Crystal, System, Theory, Remark, Result
Ga-Zn-O in the amorphous phase (Ga:Zn at. ratio 5:1), O atom (of those within 4 Å) whose 1s level changes most at an O vacancy (charge 0), LAK with a full core hole on r2SCAN geometries, such values missed their lab check; a learned potential made the glass; some sites include a lasting rearrangement of the glass, "onset of the O K-edge absorption (where the cross-section reaches 0.25 Mb, with 1 eV broadening, calibrated to ZnO's measured peak, mean over the 7 sites where it's bonded to 3 Ga) 532.52 eV; onset of the O K-edge absorption (where the cross-section reaches 0.25 Mb, with 1 eV broadening, calibrated to ZnO's measured peak, mean over the 3 sites where it's bonded to 3 Ga and 1 Zn) 532.45 eV; centroid of the O K-edge absorption (over 528 to 548 eV, with 1 eV broadening, calibrated to ZnO's measured peak, mean over 32 sites) 538.71 eV; centroid of the O K-edge absorption (over 528 to 548 eV, with 1 eV broadening, calibrated to ZnO's measured peak, lowest of 32 sites) 538.17 eV; centroid of the O K-edge absorption (over 528 to 548 eV, with 1 eV broadening, calibrated to ZnO's measured peak, highest of 32 sites) 539.17 eV; scatter (1σ) of the centroid of the O K-edge absorption (over 32 sites) 0.26 eV"
S diffusion along the coherent interface of Cu(111) with two sheets of h-BN, "matched at 1:1 surface cells, rotated by 0°, BN strained by 0.7% and 0.7%", RPBE+D4, the same calculation in r2SCAN missed its lab check; an idealized interface, energy of the substitutional S above the most stable state of S there 0.00 eV; energy of the pair of substitutional S and a vacancy on Cu sites above the most stable state of S there 0.80 eV; energy of the S interstitial or interstitialcy above the most stable state of S there 1.37 eV
intergranular titanium diffusion along the Σ3(111)[1-10] symmetrical tilt boundary in fcc iridium, -, PBEsol, the same calculation in r2SCAN missed its lab check, migration barrier of the pair of substitutional Ti and a vacancy on Ir sites (along [1-10]) 2.65 eV; migration barrier of the pair of substitutional Ti and a vacancy on Ir sites (along [11-2]) 2.65 eV
a free-standing (-111) film of 6 cation layers cut from monoclinic (P21/c) HfO2, "bare, doped with 1 Ca for Hf and 1 O vacancy per 44 Å² cell, dopants in the second cation layer", one-shot HSE06 on r2SCAN+rVV10 orbitals and geometries, not checked against measurements; includes a move of the O vacancy to the surface, solution energy (taking up rock-salt CaO and giving off monoclinic HfO2) 0.580 eV per Ca
"OH-terminated α-cristobalite SiO2(101), 4.9 single SiOH/nm²", "reaction O-Co(C5H5)* + N2H4 → O-Co(NHNH2)* + CpH (co-reactant's ligand exchange; following O-H* + CoCp2 → O-Co(C5H5)* + CpH; the grafted Co is bonded to one O and one OH of the surface), 1.63 nm² cell", RPBE//r2SCAN+rVV10, r2SCAN+rVV10 missed its lab check on barriers; a lower path may exist; a spin crossing wasn't calculated; its electronic state is in doubt; the reference surface isn't in its lowest form, transition-state energy (relative to the separated reactants) 0.44 eV
"wz-GaN:Be,Zr with 25% Be and 25% Zr as percentages of all cation sites", "stress-free, one quasi-random Ga24Be12Zr12N48 cell", HSE06, not checked against measurements, longitudinal sound speed along c at open circuit 7.10 km/s
Si–O bond cleavage by aqueous F⁻ in the low-k organosilicate cluster model Si(CH3)2(OH)-OSi(OH)3, "3 further explicit waters, etchant at 1 mol/L, associative path", r2SCAN-D4/SMD//B3LYP-D4, this method missed its lab check, "Gibbs energy of the reactant complex relative to the separated reactants (25 °C) -7.2 kJ/mol; Gibbs energy of the intermediate relative to the separated reactants (adduct, 25 °C) 45.7 kJ/mol; Gibbs energy of the second transition state relative to the separated reactants (Si-O breaks, 25 °C) 65.8 kJ/mol; Gibbs energy of the product complex relative to the separated reactants (25 °C) 17.1 kJ/mol"
third transition state for In–P bond cleavage in In(OH)2(H2O)-PH2 (InP cluster model) by HBr in water, "3 further explicit waters, etchant at 1 mol/L, its parts already together, a path on which the metal first binds the new group; at this point: In-P breaks", B3LYP-D4/C-PCM, -, In-P distance (bond to the leaving group) 3.634 Å; magnitude of the imaginary frequency 53 cm-1
the reaction Ir(PF3)* → Ir* + PF3* on Si-terminated IrSi(011) (axes b < a < c) precovered with 16.5 Si per nm², 1.57 nm² cell, rev-vdW-DF2, "this method puts whole depositions too far uphill; the surface itself rearranges; the layer rearranges into a higher form than its reference, and a lower one may exist", reaction energy (each species adsorbed separately) 0.83 eV
surface-hydroxylated α-Al2O3(0001) with bridge-bonded OH at an areal density of 15.3 nm⁻², "band of the antisymmetric C-H stretch of CH2 bonded to C and Zn (mixed with the antisymmetric C-H stretch of CH3 bonded to C; one mode per cell) at the reacting site after the step O-SiMe3* + ZnEt2 → O-ZnEt* + SiMe3Et (earlier: SiMe3(NMe2) binds at O-H and loses NMe2 as HNMe2), 1.4 nm² cell", r2SCAN+rVV10, such values missed their lab check in r2SCAN+rVV10; the product may have lower forms, harmonic wavenumber 3056 cm-1; anharmonic wavenumber (Morse estimate) 2924 cm-1; harmonic wavenumber with D in place of H 2261 cm-1
"adsorption structure of H2O2 on bare, non-hydroxylated β-Si3N4(0001)", "coverage 0.67 per nm², intact", HSE06-D3//r2SCAN+rVV10, "not checked against measurements; the surface is metastable, as it has a lower form; at best metastable, as a reacted form is lower in r2SCAN+rVV10", adsorption energy (negative if bound) -1.98 eV
Co on W's site beside O on Se's site in free-standing monolayer 2H-WSe2, -, rev-vdW-DF2, "a lower bound, as the guest's own compounds aren't counted; not checked against measurements", "formation energy when neutral (W-rich, with Co from hcp Co and O from O2 gas) 0.09 eV; formation energy when neutral (Se-rich, with Co from hcp Co and O from O2 gas) -0.65 eV"
amorphous InGaZnO4 (a-InGaZnO4), "Ga atom (bonded to 4 O; 3.07 Å from the defect) at an O vacancy with one H 2.3 Å away (charge +1; as H on metal; the missing O was bonded to 1 In, 1 Ga and 2 Zn; the metals nearest to the vacant site are Ga at 2.0 Å, Zn at 2.2 Å, Zn at 2.4 Å, In at 3.0 Å and Ga at 3.1 Å)", LAK on r2SCAN geometries, such values missed their lab check; a learned potential made the glass, quadrupole coupling C_Q of ⁷¹Ga -14.4 MHz
atomic F adsorbed on Al-terminated Al3Ti(110) precovered with 15.0 F per nm², 1.4 nm² cell, optB88-vdW//rev-vdW-DF2, "the same calculation in rev-vdW-DF2 missed its lab check on clean surfaces; the surface itself rearranges; the layer rearranges into a higher form than its reference, and a lower one may exist; an adsorbed state may be short-lived; the layer has a lower arrangement that the search missed; may include a further rebuilding of the surface", adsorption energy (negative if bound) -5.32 eV; change in adsorption energy from the clean surface (positive if weaker) 0.08 eV
"amorphous multicomponent oxide with In, Ga and Zn cations in a mole ratio of 1:1:2", "O atom (bonded to 1 In, 1 Ga and 2 Zn; 2.76 Å from the defect) at an O vacancy with one H 2.4 Å away (charge -1; as H on metal; the missing O was bonded to 1 In, 1 Ga and 2 Zn; the metals nearest to the vacant site are Zn at 1.5 Å, Zn at 1.6 Å, In at 2.0 Å, Ga at 3.0 Å and Ga at 3.6 Å)", r2SCAN, "such values missed their lab check; a learned potential made the glass; it may ionize in a larger cell; metals trap two of the electrons, and in HSE06 such forms are almost never as stable as charge +1; includes a lasting rearrangement of the glass", quadrupole coupling C_Q of ¹⁷O 3.26 MHz; field-gradient asymmetry η 0.76
Cd on B's site beside a vacancy of N in free-standing monolayer h-BN, -, r2SCAN+rVV10, such values missed their lab check, transition level above valence band (+1/0) -0.51 eV; transition level relative to the vacuum level (+1/0) -6.55 eV; transition level above valence band (0/-1) 4.26 eV; transition level relative to the vacuum level (0/-1) -1.78 eV